First-principles data

When N trapped at a vacancy of Ti in RuTi (Pm-3m, No. 221) (N next to 1 Ru and 4 Ti, one Ru atom moved from its own site to a site of Ti) is calculated with r2SCAN (remark: not checked against measurements), the interstitial N–vacancy binding energy without zero-point correction (positive = attractive) is 0.42 eV and the E$_{b}$ of interstitial N to the vacancy (with ZPE, E$_{b}$ > 0 for attraction) is 0.42 eV.